- CrHfCN (space group Pmma), 2 + 2 superlattice: PBEsol electronic density of states near the Fermi level (within about 0.4 eV) 0.470 states/eV per atom, spin polarization near E_F 42.93 %, highest spin moment of any atom 2.495 μ_B, magnetocrystalline anisotropy energy (MAE, easy axis positive) 0.009 meV/atom, uniaxial magnetocrystalline anisotropy constant K_u (positive for easy axis) 0.143 MJ/m³, orbital moment of the most magnetic element -0.012 μ_B
- CdHgSeS (space group R-3m), 2 + 2 superlattice: PBEsol electronic density of states near the Fermi level (within about 0.4 eV) 0.378 states/eV per atom
- YLu (space group No. 164), periodic 4/4 multilayer: optB88-vdW electronic density of states near the Fermi level (within about 0.4 eV) 1.634 states/eV per atom
- Hf2AuIn (space group No. 139): r2SCAN ρ 13.91 g/cm3, average nearest-neighbor distance 3.034 Å, a-axis lattice constant 4.340 Å, lattice constant c 8.481 Å, In–neighbour distance averaged over the 12 closest atoms 3.045 Å
- La2AgAuO4 (space group No. 2), periodic 1/1 multilayer: SevenNet-0+D3(BJ) (machine-learned potential) cell volume per atom 18.1 Å³ per atom
- HgCu2SbSe2S2 (space group Fmm2), 1 + 1 superlattice: r2SCAN (remark: doubtful: the average over energy may be far from the value at the Fermi level itself, and can even change the other way) electronic density of states near the Fermi level (within about 0.4 eV) 0.317 states/eV per atom
- La2PdPtGa2N2 (space group No. 115), periodic 1/1 multilayer: WC (remark: doubtful: it includes the strain energy of another functional's geometry) formation energy per atom -1.00 eV atom⁻¹
- NbMoSe4 (space group No. 160), periodic 1/1 multilayer: GFN1-xTB (tight binding) electronic density of states near the Fermi level (within about 0.4 eV) 0.531 states/eV per atom